First-principles data

When Fe<sub>4</sub>Pt<sub>5</sub>(110) in I4/mmm (film thickness 22.7 Å) is calculated with GGA-PBEsol, the DOS near E<sub>F</sub> (about ±0.2 eV) is 1.037 states/eV per atom, the spin polarization near the Fermi level is -54.49 % and the highest spin moment of any atom is 3.163 μ_B.
We ran GGA-PBEsol on TaVMoC<sub>2</sub>(11-20) in R3m (film thickness 6.0 Å) and found that its DOS near E<sub>F</sub> (about ±0.2 eV) is 0.766 states/eV per atom.